First-principles data

| Compound | System | Theory | Remark | Result |
|---|---|---|---|---|
| oxidation of the Si-C bond in Si(OSiH3)(OH)2-CH3 (a low-k organosilicate cluster model) by peroxyacetic acid in aqueous solution | multistep oxidation in 1 M etchant with 3 extra explicit solvent waters | LC-ωPBE-D3(BJ)/SMD//B3LYP-D4 | this method missed its lab check | Gibbs energy of the reactant complex relative to the separated reactants (25 °C) 18.7 kJ/mol; Gibbs energy of the first transition state relative to the separated reactants (Si-O forms and 4 H transfers, 25 °C) 105.8 kJ/mol; Gibbs energy of the intermediate relative to the separated reactants (adduct, 25 °C) 65.0 kJ/mol; Gibbs energy of the second transition state relative to the separated reactants (C-O forms, Si-C breaks, O-O breaks and 3 H transfers, 25 °C) 183.9 kJ/mol; Gibbs energy of the product complex relative to the separated reactants (25 °C) -319.8 kJ/mol |
| NH3-assisted H2O2 oxidation of the Si-Si bond of the Si model cluster Si(SiH3)3-SiH3 in aqueous solution | microsolvated by 3 additional waters, 1 M etchant with its components preassociated, oxidation via a stepwise route | ωB97M-V/SMD//B3LYP-D4 | this method missed its lab check | Gibbs energy of the reactant complex relative to the separated reactants (25 °C) 27.4 kJ/mol; Gibbs energy of the intermediate relative to the separated reactants (with the bond whole, 25 °C) 52.3 kJ/mol; Gibbs energy of the second transition state relative to the separated reactants (Si-O forms, Si-Si breaks and O-O breaks, 25 °C) 76.2 kJ/mol; Gibbs energy of the product complex relative to the separated reactants (25 °C) -438.9 kJ/mol |
| the aqueous cleavage of the Si-N bond of Si(CH3)(NH2)2-NHSiH3 (a cluster model of SiCN) by F⁻ with NH4⁺ | 3 further explicit waters, etchant at 1 mol/L, its parts already together, associative path | ωB97M-V/SMD//B3LYP-D4 | this method missed its lab check | Gibbs energy of the reactant complex relative to the separated reactants (25 °C) 18.0 kJ/mol; Gibbs energy of the first transition state relative to the separated reactants (Si-F forms, 25 °C) 38.4 kJ/mol; Gibbs energy of the first intermediate relative to the separated reactants (adduct, 25 °C) -9.2 kJ/mol; Gibbs energy of the second intermediate relative to the separated reactants (adduct, 25 °C) 54.1 kJ/mol; Gibbs energy of the third transition state relative to the separated reactants (H transfer, 25 °C) 55.8 kJ/mol; Gibbs energy of the third intermediate relative to the separated reactants (adduct, 25 °C) 26.1 kJ/mol |
| the aqueous cleavage of the Si-N bond of Si(OH)3-NHSiF3 (a cluster model of silicon nitride) by water (helped by H3PO4) | 3 further explicit waters, etchant at 1 mol/L, associative path | ωB97M-V/SMD//B3LYP-D4 | this method missed its lab check | Gibbs energy of the reactant complex relative to the separated reactants (25 °C) 15.9 kJ/mol; Gibbs energy of the first transition state relative to the separated reactants (Si-O forms and H transfer, 25 °C) 76.1 kJ/mol; Gibbs energy of the first intermediate relative to the separated reactants (adduct, 25 °C) 60.0 kJ/mol; Gibbs energy of the second intermediate relative to the separated reactants (adduct, 25 °C) 46.1 kJ/mol; Gibbs energy of the product complex relative to the separated reactants (25 °C) -3.8 kJ/mol |
| Si-O bond cleavage of cluster Si(C6H5)(OH)2-OSiH3 (modelling a low-k film or a silane monolayer) by aqueous HF with H3O⁺ | 3 additional explicit water molecules, 1 M preassociated etchant, associative pathway | LC-ωPBE-D3(BJ)/SMD//B3LYP-D4 | this method missed its lab check | Gibbs energy of the reactant complex relative to the separated reactants (25 °C) 16.7 kJ/mol; Gibbs energy of the first transition state relative to the separated reactants (Si-F forms and 2 H transfers, 25 °C) 54.6 kJ/mol; Gibbs energy of the first intermediate relative to the separated reactants (adduct, 25 °C) 26.6 kJ/mol; Gibbs energy of the second transition state relative to the separated reactants (H transfer, 25 °C) 40.8 kJ/mol; Gibbs energy of the second intermediate relative to the separated reactants (adduct, 25 °C) 37.9 kJ/mol; Gibbs energy of the third transition state relative to the separated reactants (H transfer, 25 °C) 41.6 kJ/mol |
| cleavage of the Ga–N bond by HCl in water for the Ga(OH)F(H2O)-NHGa(OH)2(H2O) cluster model of GaN | explicit solvation by 3 extra waters, 1 molar etchant in preassociated form, bond from metal to entering group formed first | ωB97M-V/C-PCM//B3LYP-D4 | this method missed its lab check; includes the metal's uptake of water; the metal may hold too few waters; forms with a further bridge, which can be much lower, were left out | Gibbs energy of the reactant complex relative to the separated reactants (25 °C) -58.1 kJ/mol; Gibbs energy of the first transition state relative to the separated reactants (Ga-Cl forms, 25 °C) -11.3 kJ/mol; Gibbs energy of the intermediate relative to the separated reactants (with the bond whole and a new group other than water on the metal, 25 °C) -44.5 kJ/mol; Gibbs energy of the second transition state relative to the separated reactants (Ga-N breaks, 25 °C) -11.4 kJ/mol; Gibbs energy of the product complex relative to the separated reactants (25 °C) -66.7 kJ/mol |
| Ge-Si bond-breaking step in wet etching of SiGe (modeled by the Ge(OH)F2-SiH3 cluster) by liquid water | 3 additional explicit water molecules, pure water, associative mechanism | ωB97M-V/C-PCM//B3LYP-D4 | this method missed its lab check | Gibbs energy of the reactant complex relative to the separated reactants (25 °C) 8.9 kJ/mol; Gibbs energy of the first transition state relative to the separated reactants (Ge-O forms and H transfer, 25 °C) 52.5 kJ/mol; Gibbs energy of the intermediate relative to the separated reactants (adduct, 25 °C) 28.3 kJ/mol; Gibbs energy of the second transition state relative to the separated reactants (Ge-Si breaks and H transfer, 25 °C) 198.0 kJ/mol; Gibbs energy of the product complex relative to the separated reactants (25 °C) 16.7 kJ/mol |
| Zr–O bond cleavage by HCl in the zirconium silicate cluster model Zr(OSiH3)2(OH)-OSiH3 in aqueous solution | explicit solvation by 3 extra waters, 1 molar etchant in preassociated form, bond from metal to entering group formed first | PBE0-D3(BJ)/SMD//B3LYP-D4 | this method missed its lab check; includes the metal's uptake of water; the metal may hold too few waters; forms with a further bridge, which can be much lower, were left out | Gibbs energy of the reactant complex relative to the separated reactants (25 °C) -56.8 kJ/mol; Gibbs energy of the first transition state relative to the separated reactants (Zr-Cl forms, 25 °C) -10.3 kJ/mol; Gibbs energy of the first intermediate relative to the separated reactants (with the bond whole and a new group other than water on the metal, 25 °C) -54.1 kJ/mol; Gibbs energy of the second transition state relative to the separated reactants (3 H transfers, 25 °C) -9.7 kJ/mol; Gibbs energy of the second intermediate relative to the separated reactants (with the bond whole and a new group other than water on the metal, 25 °C) -23.1 kJ/mol; Gibbs energy of the third transition state relative to the separated reactants (Zr-O breaks, 25 °C) 7.9 kJ/mol |